Relaxed structures from a DFT study of an O vacancy near the interface of Al2O3 on As-terminated GaAs(001)

They can include metastable forms and reference structures, such as a clean host or a free molecule. Learned potentials proposed many of the starting structures, and made any amorphous part.

A reaction's end (Al56As56Ga48H5O77, charge +1), relaxed in r2SCAN:
242
Lattice="11.3358 0 0 0 11.3358 0 -0.0883 -0.3394 31.3893" pbc="T T T"
As 9.62 3.461 0.055
As 3.629 3.51 0.279
As 1.112 6.517 0.273
As 7.542 7.314 0.315
As 0.872 0.411 0.384
H 0.049 5.463 0.534
As 10.331 10.03 0.563
As 4.856 10.16 0.743
As 6.569 0.591 0.918
Ga 8.579 5.287 1.409
Ga 11.163 2.53 1.639
Ga 2.708 5.272 1.698
Ga 5.385 2.677 1.764
Ga 0.041 8.073 1.816
Ga 5.898 8.187 1.886
Ga 2.758 11.028 1.894
Ga 8.579 10.949 2.088
As 7.074 3.981 3.01
As 4.238 6.747 3.052
As 9.843 6.687 3.127
As 1.319 3.861 3.164
As 4.127 1.172 3.293
As 9.939 1.171 3.304
As 1.443 9.492 3.254
As 7.146 9.547 3.458
Ga 5.653 5.34 4.504
Ga 8.415 2.586 4.586
Ga 11.275 5.308 4.57
Ga 2.872 8.083 4.623
Ga 0.008 10.982 4.64
Ga 2.716 2.554 4.692
Ga 8.552 8.053 4.723
Ga 5.609 11.048 4.672
As 7.053 1.133 6.034
As 9.856 3.941 6.04
As 4.229 3.966 6.004
As 1.397 6.699 6.008
As 4.216 9.574 6.045
As 1.376 1.069 6.088
As 7.03 6.696 6.053
As 9.941 9.559 6.059
Ga 5.625 2.542 7.437
Ga 0.022 8.143 7.448
Ga 8.485 11.006 7.426
Ga 11.27 2.497 7.455
Ga 2.814 5.336 7.46
Ga 8.455 5.322 7.487
Ga 5.647 8.172 7.452
Ga 2.81 10.992 7.486
As 4.238 1.107 8.865
As 9.874 1.077 8.88
As 1.38 3.909 8.862
As 7.037 3.914 8.895
As 4.22 6.772 8.876
As 9.899 6.76 8.86
As 1.397 9.559 8.888
As 7.071 9.596 8.857
Ga 2.808 2.508 10.287
Ga 8.456 2.493 10.296
Ga 11.296 5.331 10.274
Ga 5.641 5.368 10.288
Ga 2.812 8.169 10.317
Ga 8.485 8.174 10.278
Ga 5.676 11.043 10.274
Ga 11.295 10.971 10.277
As 1.387 1.054 11.664
As 4.223 3.965 11.698
As 9.84 3.952 11.692
As 1.381 6.724 11.713
As 7.08 6.758 11.718
As 4.253 9.626 11.673
As 9.865 9.582 11.728
As 7.08 1.091 11.756
Ga 11.257 2.476 12.999
Ga 5.682 2.599 13.102
Ga 11.256 8.109 13.1
Ga 5.684 8.237 13.071
Ga 2.848 11.029 13.101
Ga 2.798 5.334 13.161
Ga 8.445 5.336 13.203
Ga 8.489 10.998 13.205
As 1.35 3.793 14.441
As 1.402 9.524 14.423
As 9.934 1.14 14.537
As 4.245 1.218 14.47
As 4.285 6.844 14.504
As 9.899 6.717 14.63
As 7.034 9.562 14.619
As 7.025 3.941 14.686
Ga 0.167 11.067 15.813
Ga 5.643 -0.172 15.881
Ga 11.224 5.065 15.909
Ga 2.821 8.213 15.915
Ga 2.802 2.533 15.987
Ga 5.479 5.364 16.047
Ga 8.527 2.499 16.073
Ga 8.493 8.15 16.072
As 1.908 6.101 17.024
As 9.775 9.951 17.041
As 3.698 10.234 17.158
As 1.85 0.641 17.4
As 3.69 4.38 17.449
As 7.018 1.077 17.506
As 10.097 3.659 17.527
As 7.001 6.786 17.598
H 5.929 2.148 17.707
H 1.422 6.321 18.448
Al 8.65 5.277 18.596
H 8.356 10.37 18.655
Al 10.291 9.78 19.289
Al 4.259 10.293 19.497
O 9.664 6.201 19.73
O 8.461 10.287 19.658
Al 6.495 7.552 19.914
O 11.092 8.282 19.944
O 5.032 8.781 20.049
O 5.335 0.32 20.107
O 8.194 4.359 20.165
O 2.618 10.363 20.21
Al 7.238 0.14 20.312
O 2.728 2.016 20.262
O 2.306 7.507 20.263
Al 1.496 0.603 20.394
O 5.482 3.275 20.423
Al 1.327 9.088 20.437
O 0.112 10.638 20.402
O 5.201 6.299 20.542
O 8.231 1.601 20.589
Al 4.443 1.827 20.573
O 0.258 1.978 20.593
O 0.353 4.67 20.595
Al 7.241 3.089 20.815
O 2.862 4.698 20.815
Al 1.582 5.927 20.767
Al 3.991 7.563 20.76
Al 1.53 3.291 20.933
Al 9.879 4.773 20.922
Al 9.856 7.436 20.959
Al 4.616 4.728 21.153
Al 9.984 1.683 21.272
O 9.544 8.932 21.962
Al 7.73 8.984 21.974
O 7.307 10.769 22.025
O 9.695 3.285 22.065
O 9.791 6.081 22.191
O 1.056 9.04 22.193
O 1.765 0.617 22.274
O 4.396 1.7 22.339
O 10.134 0.397 22.449
Al 10.942 10.149 22.356
O 1.31 6.358 22.497
O 3.748 7.706 22.497
O 7.009 2.909 22.59
O 1.468 3.441 22.874
O 4.846 4.514 22.87
O 4.175 10.25 22.941
Al 3.403 0.385 23.011
Al 2.05 7.88 23.059
O 6.62 8.455 23.295
Al 5.447 2.605 23.439
Al 8.569 3.053 23.419
Al 4.874 8.793 23.358
Al 1.34 1.796 23.568
Al 7.532 0.172 23.687
Al 1.305 5.049 23.704
Al 9.555 5.926 23.928
O 8.634 1.513 24.189
O 11.18 10.31 24.168
O 6.031 0.884 24.312
O 8.488 4.506 24.363
O 8.815 7.415 24.429
O 2.741 1.127 24.487
O 8.646 10.374 24.535
Al 10.039 0.391 24.556
O -0.041 1.777 24.607
Al 4.586 5.029 24.605
O 2.753 5.607 24.586
O 11.109 5.351 24.661
O 2.023 8.466 24.702
Al 6.637 7.648 24.949
O 4.966 3.293 24.957
O 4.862 8.222 25.023
O 6.273 5.911 25.058
Al 9.102 8.869 25.368
Al 0.747 9.518 25.409
Al 7.501 4.865 25.852
Al 3.418 9.023 25.878
O 4.245 10.595 25.931
Al 5.623 0.352 25.973
Al 2.864 0.551 26.181
O 7.563 8.483 26.296
O 10.71 8.757 26.315
Al -0.023 1.97 26.401
Al 2.727 6.024 26.392
O 1.916 10.336 26.385
O 10.301 0.483 26.489
O 4.137 5.016 26.48
Al 10.824 5.109 26.51
O 8.982 5.619 26.604
Al 4.732 3.367 26.738
O 4.469 1.502 26.827
O 1.71 1.865 26.808
O 6.992 0.035 26.916
O 10.594 3.449 26.94
O 6.556 3.811 26.97
O 1.14 5.593 26.974
O 3.139 7.67 27.001
Al 7.706 8.374 28.031
Al 11.108 8.662 28.14
Al 10.324 0.287 28.271
O 3.756 3.133 28.422
Al 8.827 5.638 28.391
O 7.407 6.706 28.499
Al 6.937 0.112 28.638
Al 1.73 2.348 28.561
O 10.547 5.496 28.644
O 9.397 8.58 28.644
Al 4.443 1.373 28.746
O 11.195 1.754 28.689
Al 6.815 3.546 28.748
O 1.031 7.598 28.707
O 0.197 10.324 28.663
Al 2.953 7.685 28.796
O 8.488 3.997 28.87
Al 1.043 5.717 28.925
O 5.134 -0.266 28.976
O 6.235 1.904 28.985
O 8.797 -0.011 29.106
O 2.658 0.87 29.053
Al 10.529 3.511 29.083
O 1.052 3.872 29.146
O 2.91 5.871 29.086
O 7.096 9.521 29.239
O 4.836 7.768 29.307
O 5.663 4.833 29.405
O 2.938 9.413 29.386
Al 3.904 4.463 29.648
Al 1.748 10.732 29.572
Al 4.758 9.53 29.749
Al 6.097 6.544 29.764
Al 8.789 9.716 29.988
H 6.852 0.417 30.848

A reaction's end (Al56As56Ga48H5O77, charge +1), relaxed in r2SCAN:
242
Lattice="11.3358 0 0 0 11.3358 0 -0.0883 -0.3394 31.3893" pbc="T T T"
As 9.625 3.472 0.043
As 3.638 3.529 0.265
As 1.117 6.532 0.263
As 7.542 7.315 0.311
As 0.869 0.405 0.38
H 0.051 5.475 0.499
As 10.323 10.025 0.554
As 4.852 10.156 0.74
As 6.562 0.589 0.923
Ga 8.574 5.284 1.404
Ga 11.156 2.521 1.629
Ga 2.699 5.271 1.694
Ga 5.377 2.678 1.764
Ga 0.033 8.068 1.814
Ga 5.893 8.179 1.88
Ga 2.751 11.02 1.893
Ga 8.572 10.939 2.086
As 7.07 3.973 3.012
As 4.231 6.739 3.054
As 9.837 6.678 3.128
As 1.311 3.85 3.159
As 4.119 1.165 3.293
As 9.932 1.162 3.302
As 1.435 9.484 3.257
As 7.138 9.536 3.458
Ga 5.642 5.327 4.506
Ga 8.405 2.57 4.588
Ga 11.265 5.292 4.57
Ga 2.861 8.069 4.626
Ga -0.004 10.969 4.643
Ga 2.704 2.541 4.693
Ga 8.541 8.04 4.726
Ga 5.598 11.034 4.673
As 7.044 1.115 6.04
As 4.218 3.948 6.01
As 9.847 3.923 6.045
As 1.387 6.681 6.014
As 1.365 1.053 6.093
As 7.02 6.679 6.059
As 9.929 9.543 6.067
As 4.206 9.557 6.051
Ga 5.611 2.519 7.444
Ga 8.47 10.985 7.439
Ga 11.256 2.475 7.463
Ga 2.8 5.314 7.469
Ga 8.441 5.299 7.491
Ga 0.007 8.12 7.454
Ga 5.633 8.149 7.459
Ga 2.796 10.97 7.492
As 4.225 1.08 8.874
As 9.862 1.055 8.895
As 1.366 3.882 8.874
As 7.024 3.889 8.905
As 4.207 6.746 8.889
As 9.886 6.732 8.868
As 1.384 9.534 8.896
As 7.055 9.569 8.872
Ga 2.791 2.475 10.298
Ga 8.439 2.467 10.313
Ga 5.625 5.336 10.301
Ga 11.277 5.298 10.286
Ga 2.795 8.141 10.328
Ga 8.47 8.14 10.29
Ga 11.28 10.94 10.291
Ga 5.653 11.01 10.29
As 1.374 1.02 11.684
As 4.209 3.928 11.713
As 9.823 3.924 11.719
As 1.363 6.691 11.723
As 7.066 6.723 11.735
As 9.85 9.546 11.742
As 4.226 9.597 11.696
As 7.066 1.054 11.767
Ga 11.232 2.43 13.017
Ga 5.664 2.553 13.114
Ga 11.244 8.073 13.115
Ga 5.664 8.2 13.079
Ga 2.82 10.994 13.139
Ga 2.775 5.295 13.168
Ga 8.426 5.307 13.236
Ga 8.47 10.957 13.22
As 4.238 1.175 14.502
As 1.332 3.747 14.455
As 4.264 6.799 14.509
As 1.367 9.484 14.464
As 9.937 1.067 14.557
As 7.01 9.519 14.632
As 7.013 3.88 14.704
As 9.878 6.709 14.668
Ga 11.202 5.031 15.904
Ga 2.814 8.175 15.922
Ga 0.105 10.959 15.912
Ga 5.629 11.107 15.917
Ga 2.778 2.479 16.008
Ga 5.45 5.301 16.038
Ga 8.508 2.4 16.076
Ga 8.493 8.177 16.123
As 1.896 6.057 17.025
As 9.598 10.067 17.154
As 3.683 10.182 17.187
As 1.834 0.592 17.425
As 10.091 3.58 17.523
As 3.671 4.329 17.461
As 7.037 0.985 17.557
As 6.974 6.723 17.574
H 5.954 2.08 17.756
Al 8.543 5.116 18.51
H 1.421 6.287 18.457
H 10.466 6.527 19.07
Al 10.032 9.817 19.414
Al 4.254 10.281 19.528
O 9.722 6.161 19.577
Al 6.539 7.478 19.902
O 10.909 8.262 19.989
O 5.314 0.322 20.092
O 5.097 8.78 20.073
O 8.376 10.088 20.123
Al 7.268 0.152 20.242
O 8.225 4.408 20.192
O 2.269 7.509 20.239
O 2.579 10.325 20.196
O 2.738 2.009 20.257
Al 1.488 0.583 20.375
O 5.512 3.28 20.42
Al 1.223 9.08 20.41
O 0.056 10.622 20.406
O 8.274 1.631 20.531
O 5.189 6.292 20.51
Al 4.457 1.83 20.571
O 0.263 1.982 20.581
O 0.367 4.683 20.583
Al 3.985 7.575 20.713
Al 7.269 3.095 20.829
O 2.873 4.69 20.821
Al 1.608 5.927 20.805
Al 1.553 3.278 20.932
Al 9.924 4.706 20.935
Al 9.6 7.493 21.031
Al 4.63 4.727 21.151
Al 9.995 1.661 21.268
Al 7.838 9.29 21.848
O 9.715 3.27 22.069
O 9.73 6.054 22.123
O 7.219 10.973 22.105
O 9.582 8.936 22.158
O 1.053 9.046 22.179
O 1.763 0.633 22.265
O 4.402 1.73 22.34
O 3.766 7.729 22.449
Al 10.961 10.162 22.397
O 10.147 0.417 22.479
O 1.327 6.374 22.511
O 7.033 2.916 22.595
O 1.469 3.458 22.868
O 4.876 4.539 22.862
O 4.161 10.271 22.909
Al 3.406 0.411 23.004
Al 2.08 7.916 23.036
O 6.685 8.525 23.125
Al 4.939 8.834 23.255
Al 8.588 3.065 23.434
Al 5.459 2.618 23.452
Al 1.34 1.809 23.568
Al 1.325 5.066 23.714
Al 7.524 0.244 23.753
Al 9.546 5.942 23.895
O 8.652 1.557 24.245
O 11.221 10.355 24.191
O 6.024 0.959 24.362
O 8.499 4.53 24.351
O 8.774 7.414 24.417
O 2.743 1.144 24.483
Al 10.055 0.42 24.573
O -0.032 1.817 24.614
Al 4.617 5.069 24.596
O 11.105 5.387 24.633
O 2.776 5.623 24.583
O 8.665 10.42 24.55
O 2.071 8.504 24.679
Al 6.74 7.68 24.812
O 4.946 8.27 24.926
O 4.957 3.33 24.953
O 6.299 5.949 25.012
Al 9.127 8.895 25.339
Al 0.79 9.54 25.411
Al 7.508 4.908 25.838
Al 3.498 9.024 25.815
O 4.261 10.617 25.926
Al 5.623 0.384 26
Al 2.868 0.571 26.181
O 7.583 8.518 26.249
O 10.736 8.76 26.285
Al -0.011 2.002 26.408
Al 2.751 6.046 26.386
O 1.927 10.369 26.399
O 10.312 0.517 26.498
O 4.171 5.057 26.481
Al 10.83 5.145 26.496
O 8.993 5.651 26.591
Al 4.74 3.399 26.733
O 4.469 1.529 26.837
O 1.723 1.898 26.808
O 7.002 0.064 26.925
O 10.606 3.487 26.94
O 1.153 5.624 26.948
O 6.57 3.844 26.956
O 3.188 7.698 26.964
Al 7.709 8.413 27.984
Al 11.12 8.69 28.114
Al 10.334 0.318 28.276
O 3.76 3.168 28.419
Al 8.839 5.681 28.377
O 7.417 6.747 28.478
Al 6.949 0.146 28.646
Al 1.744 2.383 28.559
O 10.561 5.54 28.627
O 9.406 8.609 28.61
O 11.207 1.787 28.688
Al 6.83 3.583 28.735
O 1.054 7.631 28.674
O 0.201 10.349 28.659
Al 4.45 1.409 28.754
Al 2.975 7.721 28.763
O 8.501 4.041 28.864
Al 1.057 5.753 28.904
O 5.147 -0.228 28.989
O 6.247 1.942 28.982
O 8.808 0.018 29.112
O 2.665 0.902 29.059
Al 10.539 3.547 29.066
O 1.06 3.91 29.134
O 2.923 5.906 29.062
O 7.107 9.543 29.218
O 4.849 7.8 29.29
O 5.674 4.867 29.389
O 2.952 9.443 29.369
Al 3.917 4.501 29.638
Al 1.757 10.756 29.558
Al 6.112 6.579 29.742
Al 4.767 9.559 29.741
Al 8.798 9.73 29.963
H 6.853 0.415 30.855

A reaction's end (Al56As56Ga48H5O77, charge +1), relaxed in r2SCAN:
242
Lattice="11.3358 0 0 0 11.3358 0 -0.0883 -0.3394 31.3893" pbc="T T T"
As 9.623 3.471 0.04
As 3.64 3.523 0.267
As 1.112 6.527 0.26
As 7.546 7.319 0.309
As 0.875 0.408 0.377
H 0.047 5.473 0.512
As 10.329 10.03 0.557
As 4.856 10.161 0.738
As 6.567 0.593 0.919
Ga 8.578 5.289 1.402
Ga 11.16 2.527 1.627
Ga 2.704 5.275 1.689
Ga 5.383 2.68 1.764
Ga 0.037 8.074 1.812
Ga 5.897 8.187 1.88
Ga 2.756 11.026 1.892
Ga 8.577 10.946 2.085
As 7.074 3.981 3.01
As 4.234 6.746 3.049
As 9.841 6.686 3.126
As 1.315 3.859 3.156
As 4.124 1.172 3.292
As 9.936 1.171 3.3
As 1.439 9.491 3.255
As 7.143 9.545 3.456
Ga 5.647 5.337 4.504
Ga 8.411 2.582 4.588
Ga 11.271 5.303 4.568
Ga 2.867 8.079 4.624
Ga 0.001 10.979 4.641
Ga 2.71 2.552 4.69
Ga 8.547 8.051 4.724
Ga 5.604 11.044 4.673
As 7.048 1.129 6.039
As 9.852 3.937 6.043
As 4.223 3.961 6.007
As 1.392 6.694 6.012
As 4.21 9.57 6.048
As 1.37 1.066 6.089
As 7.024 6.692 6.055
As 9.934 9.557 6.066
Ga 5.617 2.535 7.443
Ga 8.476 11.002 7.439
Ga 11.263 2.491 7.46
Ga 2.806 5.329 7.468
Ga 8.448 5.317 7.488
Ga 0.014 8.136 7.453
Ga 5.64 8.164 7.457
Ga 2.802 10.986 7.488
As 4.228 1.098 8.872
As 9.868 1.075 8.893
As 1.371 3.899 8.873
As 7.03 3.909 8.9
As 4.214 6.764 8.886
As 9.89 6.752 8.867
As 1.389 9.553 8.894
As 7.058 9.586 8.869
Ga 2.796 2.493 10.299
Ga 8.447 2.493 10.31
Ga 11.282 5.318 10.284
Ga 5.633 5.356 10.298
Ga 2.802 8.162 10.324
Ga 8.477 8.164 10.29
Ga 5.657 11.028 10.287
Ga 11.287 10.962 10.289
As 1.377 1.041 11.687
As 4.215 3.949 11.707
As 9.829 3.948 11.721
As 1.369 6.714 11.717
As 7.074 6.743 11.733
As 4.228 9.619 11.697
As 9.854 9.575 11.74
As 7.071 1.078 11.757
Ga 11.239 2.454 13.023
Ga 5.672 2.573 13.107
Ga 11.248 8.098 13.106
Ga 5.672 8.222 13.074
Ga 2.821 11.013 13.145
Ga 2.78 5.316 13.16
Ga 8.436 5.335 13.243
Ga 8.48 10.999 13.217
As 4.245 1.202 14.497
As 1.338 3.779 14.452
As 4.269 6.822 14.499
As 1.359 9.505 14.469
As 9.935 1.109 14.572
As 7.019 9.556 14.615
As 7.026 3.889 14.699
As 9.896 6.741 14.668
Ga 11.217 5.06 15.917
Ga 2.807 8.183 15.916
Ga 0.099 10.99 15.917
Ga 5.641 11.137 15.909
Ga 2.781 2.506 16
Ga 5.448 5.296 16.003
Ga 8.531 2.456 16.123
Ga 8.537 8.256 16.096
As 1.91 6.072 17.032
As 9.576 10.147 17.182
As 3.677 10.205 17.151
As 1.834 0.62 17.417
As 3.688 4.349 17.454
As 7.042 6.709 17.479
As 7.039 0.996 17.569
As 10.106 3.656 17.551
H 5.941 2.072 17.792
H 1.42 6.289 18.454
Al 8.66 5.262 18.632
Al 10.038 9.771 19.427
Al 4.228 10.273 19.482
Al 6.285 7.41 19.623
O 9.611 6.207 19.806
O 11.031 8.286 19.94
O 5.029 8.733 20.001
O 5.3 0.277 20.092
O 8.326 9.968 20.13
Al 7.263 0.096 20.218
O 8.178 4.331 20.179
O 2.264 7.492 20.247
O 2.575 10.332 20.187
O 2.715 1.989 20.271
Al 1.467 0.581 20.387
O 5.48 3.231 20.413
O 5.111 6.25 20.433
Al 1.26 9.085 20.404
O 0.04 10.626 20.441
O 8.267 1.564 20.533
Al 4.433 1.785 20.572
O 0.245 1.963 20.599
O 0.33 4.657 20.605
Al 3.945 7.547 20.738
Al 7.244 3.031 20.807
O 2.839 4.664 20.803
Al 1.572 5.902 20.764
H 7.456 7.745 20.804
Al 1.516 3.27 20.937
Al 9.857 4.744 20.955
Al 4.595 4.68 21.121
Al 9.953 7.395 21.054
Al 9.976 1.652 21.278
Al 7.871 9.287 21.876
O 9.686 3.255 22.071
O 9.606 8.857 22.081
O 7.225 10.945 22.108
O 9.814 6.038 22.244
O 1.067 9.026 22.178
O 1.745 0.6 22.281
O 4.386 1.693 22.341
Al 10.983 10.16 22.375
O 10.12 0.389 22.487
O 1.32 6.361 22.492
O 3.78 7.701 22.466
O 7.013 2.868 22.585
O 4.86 4.532 22.835
O 1.465 3.442 22.88
O 4.163 10.241 22.898
Al 3.393 0.375 23.008
Al 2.085 7.886 23.041
O 6.702 8.487 23.093
Al 4.958 8.815 23.253
Al 5.448 2.581 23.444
Al 8.564 3.048 23.427
Al 1.344 1.796 23.575
Al 1.309 5.056 23.709
Al 7.518 0.236 23.752
Al 9.551 5.918 23.976
O 11.206 10.316 24.18
O 8.644 1.542 24.251
O 6.012 0.93 24.361
O 8.483 4.501 24.363
O 8.762 7.409 24.438
O 2.745 1.122 24.486
O 8.655 10.392 24.53
Al 10.05 0.4 24.556
O -0.034 1.788 24.614
Al 4.612 5.053 24.573
O 2.77 5.624 24.568
O 11.121 5.368 24.684
O 2.078 8.49 24.68
Al 6.763 7.66 24.811
O 4.957 3.316 24.937
O 4.974 8.269 24.924
O 6.295 5.934 25.003
Al 9.126 8.889 25.359
Al 0.789 9.523 25.409
Al 7.493 4.883 25.84
Al 3.509 9.005 25.811
O 4.257 10.6 25.934
Al 5.62 0.366 26.004
Al 2.863 0.554 26.185
O 7.58 8.516 26.261
O 10.738 8.745 26.291
Al -0.017 1.978 26.407
Al 2.755 6.033 26.374
O 1.917 10.36 26.397
O 10.308 0.491 26.495
O 4.169 5.04 26.462
Al 10.845 5.126 26.538
O 8.986 5.63 26.58
Al 4.735 3.384 26.721
O 4.468 1.517 26.833
O 1.719 1.886 26.805
O 7.005 0.053 26.924
O 10.605 3.461 26.956
O 6.559 3.824 26.957
O 1.178 5.596 26.966
O 3.199 7.681 26.961
Al 7.708 8.403 27.993
Al 11.123 8.673 28.12
Al 10.335 0.296 28.275
O 3.76 3.158 28.416
Al 8.836 5.668 28.366
O 7.418 6.734 28.478
Al 6.951 0.134 28.646
Al 1.744 2.37 28.557
O 10.565 5.536 28.59
O 9.406 8.597 28.616
O 11.21 1.762 28.691
Al 6.828 3.57 28.736
O 1.062 7.617 28.672
O 0.204 10.331 28.662
Al 4.452 1.398 28.751
Al 2.982 7.707 28.761
O 8.5 4.03 28.858
Al 1.068 5.738 28.91
O 5.148 -0.239 28.981
O 6.247 1.929 28.983
O 8.809 0.004 29.112
O 2.668 0.89 29.053
Al 10.537 3.518 29.06
O 1.054 3.894 29.139
O 2.931 5.895 29.076
O 7.106 9.534 29.225
O 4.854 7.791 29.288
O 5.678 4.856 29.392
O 2.956 9.431 29.367
Al 3.922 4.487 29.64
Al 1.761 10.744 29.557
Al 6.114 6.568 29.745
Al 4.772 9.549 29.739
Al 8.798 9.718 29.971
H 6.856 0.42 30.85

A reaction's end (Al56As56Ga48H5O77, charge +1), relaxed in r2SCAN:
242
Lattice="11.3358 0 0 0 11.3358 0 -0.0883 -0.3394 31.3893" pbc="T T T"
As 9.625 3.452 0.056
As 3.635 3.509 0.283
As 1.127 6.52 0.277
As 7.537 7.293 0.326
As 0.878 0.4 0.394
H 0.062 5.466 0.531
As 10.347 10.015 0.589
As 4.856 10.146 0.757
As 6.569 0.58 0.928
Ga 8.583 5.278 1.408
Ga 11.17 2.528 1.638
Ga 2.715 5.271 1.699
Ga 5.389 2.675 1.762
Ga 0.054 8.064 1.828
Ga 5.903 8.177 1.895
Ga 2.762 11.023 1.902
Ga 8.584 10.943 2.094
As 7.078 3.979 3.007
As 4.239 6.746 3.055
As 9.846 6.684 3.126
As 1.322 3.862 3.162
As 4.13 1.174 3.292
As 9.942 1.173 3.301
As 1.449 9.491 3.263
As 7.149 9.546 3.461
Ga 5.657 5.342 4.499
Ga 8.419 2.59 4.579
Ga 11.278 5.31 4.565
Ga 2.879 8.085 4.624
Ga 0.011 10.986 4.637
Ga 2.72 2.559 4.687
Ga 8.558 8.056 4.72
Ga 5.611 11.052 4.667
As 7.054 1.142 6.022
As 9.856 3.949 6.033
As 4.23 3.973 5.996
As 1.398 6.705 6.001
As 7.03 6.704 6.045
As 4.218 9.582 6.04
As 1.376 1.077 6.081
As 9.94 9.57 6.053
Ga 11.271 2.509 7.443
Ga 5.628 2.552 7.422
Ga 2.815 5.346 7.449
Ga 0.024 8.154 7.433
Ga 5.649 8.182 7.441
Ga 8.482 11.021 7.415
Ga 8.457 5.333 7.475
Ga 2.81 11.002 7.474
As 4.238 1.121 8.845
As 1.378 3.924 8.848
As 9.899 6.778 8.842
As 7.066 9.614 8.843
As 9.87 1.097 8.867
As 7.034 3.928 8.879
As 4.217 6.787 8.862
As 1.393 9.573 8.872
Ga 2.812 2.525 10.262
Ga 8.457 2.521 10.281
Ga 5.639 5.382 10.267
Ga 11.297 5.353 10.254
Ga 2.807 8.184 10.299
Ga 8.487 8.198 10.254
Ga 11.288 10.986 10.254
Ga 5.668 11.058 10.257
As 1.383 1.076 11.627
As 7.077 1.113 11.727
As 4.216 3.988 11.676
As 9.837 3.991 11.677
As 1.376 6.745 11.696
As 7.08 6.783 11.683
As 4.236 9.648 11.655
As 9.86 9.604 11.71
Ga 11.267 2.506 12.954
Ga 5.676 8.249 13.028
Ga 5.683 2.622 13.066
Ga 2.79 5.354 13.144
Ga 11.25 8.131 13.081
Ga 2.815 11.047 13.075
Ga 8.451 5.396 13.186
Ga 8.483 11.031 13.177
As 4.217 1.25 14.415
As 1.333 3.82 14.422
As 1.374 9.547 14.417
As 9.966 1.159 14.484
As 4.287 6.862 14.472
As 7.021 3.99 14.634
As 9.897 6.777 14.642
As 7.032 9.566 14.566
Ga 0.126 11.053 15.843
Ga 5.566 11.115 15.766
Ga 8.61 2.606 15.949
Ga 11.22 5.105 15.901
Ga 2.813 8.223 15.871
Ga 2.792 2.556 15.957
Ga 5.486 5.397 16.027
Ga 8.514 8.25 16.096
As 1.92 6.117 16.989
As 3.672 10.246 17.118
As 9.585 10.197 17.06
As 6.989 1.178 17.233
As 1.848 0.672 17.37
As 3.697 4.393 17.418
H 5.907 2.23 17.546
As 10.079 3.7 17.527
As 7.015 6.818 17.557
H 1.438 6.355 18.405
Al 8.616 5.3 18.634
Al 10.14 9.884 19.291
Al 4.248 10.354 19.447
Al 7.317 0.394 19.52
O 9.663 6.202 19.752
Al 6.43 7.603 19.826
O 5.366 0.4 19.929
O 11.006 8.354 19.851
O 8.425 10.361 19.916
O 4.989 8.828 19.994
O 8.139 4.405 20.216
O 2.227 7.518 20.209
O 2.608 10.39 20.183
O 2.737 2.019 20.314
O 0.097 10.684 20.35
Al 1.481 0.626 20.378
O 8.193 1.656 20.448
O 5.146 6.352 20.421
Al 1.256 9.124 20.362
O 5.462 3.307 20.491
Al 4.464 1.831 20.606
O 0.241 2 20.575
O 0.319 4.673 20.622
Al 3.927 7.603 20.675
O 2.833 4.708 20.795
Al 1.554 5.93 20.771
Al 7.216 3.108 20.894
Al 1.517 3.301 20.947
Al 9.843 4.784 20.952
Al 9.871 7.461 20.962
Al 9.943 1.677 21.216
Al 4.596 4.804 21.156
Al 7.976 9.493 21.423
O 9.614 8.977 21.943
O 9.629 3.258 22.057
O 1.039 9.064 22.134
O 9.761 6.099 22.21
O 1.713 0.605 22.279
Al 10.976 10.218 22.347
O 10.086 0.414 22.408
O 4.434 1.586 22.37
O 3.686 7.721 22.411
O 7.165 10.658 22.372
O 1.274 6.37 22.496
H 6.958 7.644 22.455
O 6.986 2.818 22.662
O 4.835 4.866 22.84
O 1.452 3.433 22.884
Al 3.339 0.321 23.006
Al 2.018 7.906 23.012
O 4.113 10.19 23.059
O 6.475 7.998 23.229
Al 4.842 8.71 23.318
Al 8.572 2.976 23.461
Al 1.322 1.79 23.592
Al 5.54 2.26 23.573
Al 1.289 5.054 23.704
Al 7.583 0.059 23.861
Al 9.524 5.892 23.941
O 11.243 10.37 24.156
O 8.65 1.464 24.289
O 8.488 4.449 24.382
O 6.071 0.786 24.481
O 2.725 1.083 24.496
O 8.747 7.352 24.478
Al 4.58 5.004 24.563
O 2.717 5.588 24.601
Al 10.066 0.369 24.679
O -0.04 1.785 24.659
O 11.087 5.333 24.667
O 2.025 8.455 24.67
O 8.742 10.342 24.716
O 4.937 3.248 24.865
Al 6.633 7.53 25.008
O 4.903 8.236 25.017
O 6.265 5.827 25.166
Al 9.093 8.784 25.432
Al 0.75 9.499 25.387
Al 7.513 4.787 25.883
Al 3.42 8.982 25.862
O 4.231 10.543 26.04
Al 5.626 0.251 26.116
Al 2.856 0.507 26.198
O 7.533 8.431 26.334
O 10.731 8.709 26.302
Al 2.716 5.969 26.391
O 1.896 10.303 26.391
Al 0.009 1.961 26.459
O 4.111 4.936 26.457
Al 10.818 5.081 26.511
O 10.342 0.474 26.555
O 8.985 5.571 26.631
Al 4.731 3.308 26.686
O 4.484 1.47 26.849
O 1.742 1.846 26.836
O 7.026 -0.044 27.009
O 10.605 3.432 26.991
O 6.545 3.709 26.96
O 1.124 5.569 26.988
O 3.147 7.623 26.979
Al 7.7 8.362 28.069
Al 11.125 8.646 28.131
Al 10.351 0.276 28.331
O 3.741 3.094 28.437
Al 8.831 5.608 28.42
O 7.423 6.689 28.532
Al 1.786 2.344 28.589
O 9.411 8.573 28.638
Al 6.959 0.082 28.727
O 11.236 1.74 28.725
Al 6.801 3.512 28.75
O 10.547 5.472 28.693
O 1.042 7.579 28.701
O 0.211 10.298 28.689
Al 4.452 1.347 28.778
Al 2.962 7.661 28.778
O 8.464 3.974 28.881
Al 1.046 5.704 28.929
O 5.143 -0.294 29.006
O 6.235 1.874 29.03
O 2.675 0.839 29.082
Al 10.564 3.497 29.098
O 2.916 5.853 29.075
O 8.827 -0.024 29.169
O 1.079 3.862 29.166
O 4.848 7.748 29.301
O 7.122 9.5 29.301
O 5.657 4.812 29.388
O 2.943 9.382 29.392
Al 3.902 4.444 29.637
Al 1.76 10.705 29.59
Al 6.098 6.516 29.772
Al 4.752 9.502 29.767
Al 8.824 9.686 30.012
H 6.86 0.406 30.86
